Calculated properties

Ru(10-10) + 9.8 F nm⁻² (terrace), etch step *RuO2 + *F → RuO2F(g) (the Ru is an adatom, and takes F from the terrace), cell area 0.92 nm² by rev-vdW-DF2//r2SCAN+rVV10 (remark: not checked against measurements; its electronic state is in doubt; r2SCAN+rVV10's magnetism here may be an artefact; the open-shell product is less sure) → overall barrier (largest rise from any state to a later one, desorption included) 4.03 eV
fluorinated (0001)-oriented alpha-phase Al2O3, fluorine areal density 10.2×10¹⁴ cm⁻², ligand transfer F* + SiHCl(CH3)2 → H* + SiFCl(CH3)2, which hands H to a top Al atom (originally bonded to 2 O and 2 F), cell area 1.37 nm² by rev-vdW-DF2//r2SCAN+rVV10 (remark: r2SCAN+rVV10 missed its lab check on barriers; a more strongly bound state lies off this path; the starting site has a lower form) → overall barrier (largest rise from any state to a later one, desorption included) 0.70 eV
fluorinated (010)-oriented beta-phase Ga2O3, fluorine areal density 11.6×10¹⁴ cm⁻², ligand transfer F* + SiCl2(CH3)2 → Cl* + SiFCl(CH3)2, which hands Cl to a top Ga atom (originally bonded to 3 F and 2 O), cell area 1.37 nm² by r2SCAN+rVV10 (remark: this method missed its lab check on barriers; a more strongly bound state lies off this path; the ligand ends on another atom; the surface is metastable, as it has a lower form) → overall barrier (largest rise from any state to a later one, desorption included) 0.42 eV
GaF3(01-12) at its fivefold site, ligand transfer F* + TiCl4 → Cl* + TiFCl3, which hands Cl to a top Ga atom (originally bonded to 5 F), cell area 2.01 nm² by rev-vdW-DF2//r2SCAN+rVV10 (remark: r2SCAN+rVV10 missed its lab check on barriers; a more strongly bound state lies off this path; no saddle was found; the ligand ends on another atom) → overall barrier (largest rise from any state to a later one, desorption included) 0.78 eV
O diffusion toward the bulk at the Si/Ti-terminated (131) face of TiSi2 in the C54 phase, axes a < b < c, the most weakly bound atom of an adsorbed layer of 5.4 O atoms/nm² (4 per cell), with the others left on the surface, from its most stable site up to 2.15 Å deep to that 2.15 to 4.3 Å deep by rev-vdW-DF2 (remark: not checked against measurements; metastable, as a structure with another adatom moved lies lower) → overall barrier (without zero-point energy) 0.93 eV, zero-point correction to the barrier -0.01 eV, rate prefactor (300 °C) 5.8e+12 s⁻¹
α-cristobalite SiO2(101) with a single-silanol density of 4.9 nm⁻², reaction O-SiH2I* + H2O2 → O-SiHI(OH)* + H2O (oxidant's insertion; following O-H* + SiH2I2 → O-SiH2I* + HI; the grafted Si is bonded to one O of the surface), simulation cell of area 1.63 nm² by HSE06-D3(BJ)//r2SCAN+rVV10 with a ωB97M-V cluster correction (remark: not checked against measurements; a lower path may exist; other bonds change too) → overall barrier (largest rise from any state to a later one, desorption included) 1.55 eV
ZnF2(110) with one added ZnF2 unit, ligand transfer F* + AlCl(CH3)2 → Cl* + AlF(CH3)2, which hands Cl to the added Zn atom (originally bonded to 5 F), 1.65 nm² cell by RPBE//r2SCAN+rVV10 (remark: r2SCAN+rVV10 missed its lab check on barriers; a higher saddle may lie on the way; the product has a lower form) → overall barrier (largest rise from any state to a later one, desorption included) 0.84 eV
carbon ingress at the Al/Ru-terminated (110) face of RuAl, 1.3 C/nm², most stable site at depth ≤ 2.15 Å → most stable site at 2.15–4.3 Å depth by BEEF-vdW on rescaled rev-vdW-DF2 geometries (remark: not checked against measurements) → overall barrier (without zero-point energy) 1.51 eV
N diffusion into the Nb(110) surface, 1.6 N/nm², most stable site at depth ≤ 2.15 Å → most stable site at 2.15–4.3 Å depth by RPBE on rescaled rev-vdW-DF2 geometries (remark: the same calculation in rev-vdW-DF2 missed its lab check) → overall barrier (without zero-point energy) 1.45 eV
fluorinated monoclinic ZrO2(-111), with 18.0 F per nm², ligand transfer F* + AlCl(CH3)2 → Cl* + AlF(CH3)2, which hands Cl to a top Zr atom (originally bonded to 5 F and 3 O; already with 1 Cl in place of as many F), 1.33 nm² cell by RPBE//r2SCAN+rVV10 (remark: r2SCAN+rVV10 missed its lab check on barriers; a lower path may exist; a more strongly bound state lies off this path; the ligand ends on another atom; the starting surface has a lower form; the surface is metastable, as it has a lower form) → overall barrier (largest rise from any state to a later one, desorption included) 0.97 eV
(10-14)-oriented NiCl2 surface, ligand transfer Cl* + Sn(acac)2 → acac* + SnCl(acac), which hands acac to a top Ni atom (originally bonded to 5 Cl), cell area 1.44 nm² by r2SCAN+rVV10 (remark: this method missed its lab check on barriers; a higher saddle may lie on the way; a lower path may exist; crowded by its periodic images; no saddle was found; the barrier may be largely the molecule's release from another site) → overall barrier (largest rise from any state to a later one, desorption included) 1.25 eV
AlN(10-10) with every surface Al capped by one NH2 and every surface N by one H, reaction N-H* + Ti(NMe2)4 → N-Ti(NMe2)3* + HNMe2 (first ligand exchange), simulation cell of area 0.93 nm² by HSE06-D3(BJ)//r2SCAN+rVV10 (remark: r2SCAN+rVV10 missed its lab check on barriers; other bonds change too; the path ends above the lowest product, and the step's own rise may be far lower) → overall barrier (largest rise from any state to a later one, desorption included) 1.30 eV
inward migration of S at the NbSi2(10-12) surface with Si termination, 1.0 S/nm², most stable surface site → most stable subsurface site within the top 2.15 Å by RPBE on rescaled rev-vdW-DF2 geometries (remark: not checked against measurements; a lower route may have been missed; the saddle leads to a state with a displaced host atom) → overall barrier (without zero-point energy) 5.29 eV
outdiffusion of atomic nitrogen at the cobalt/silicon-terminated CoSi(100) surface, N adlayer at 5.1 at./nm² (4 at./cell), only the most weakly held atom starting below the surface, from its energetically preferred site within a depth of 2.15 Å to its preferred surface site by r2SCAN+rVV10 on rescaled rev-vdW-DF2 geometries (remark: not checked against measurements; the slab may have a lower magnetic state; magnetic, but relaxed without spin; the saddle leads to a state with a displaced host atom) → overall barrier (without zero-point energy) 0.36 eV
GaN (0001) slab carrying 0.75 F per top Ga, ligand transfer F* + SiHCl(CH3)2 → Cl* + SiHF(CH3)2, which hands Cl to a top Ga atom (originally bonded to 3 N and 3 F), cell area 1.40 nm² by rev-vdW-DF2//r2SCAN+rVV10 (remark: r2SCAN+rVV10 missed its lab check on barriers; a barrierless path may exist; a higher saddle may lie on the way; a more strongly bound state lies off this path; other bonds change too; the polar slab has an unscreened field) → overall barrier (largest rise from any state to a later one, desorption included) 0.99 eV
oxygen diffusion toward the stepped Ir(211) surface from below, θ_O = 15.1 nm⁻² (11 atoms/cell), least-bound atom, IS: lowest minimum at depth 2.15–4.3 Å, FS: lowest subsurface minimum at depth ≤ 2.15 Å, rest of the adlayer still adsorbed by r2SCAN+rVV10 on rescaled rev-vdW-DF2 geometries (remark: not checked against measurements) → overall barrier (without zero-point energy) 1.87 eV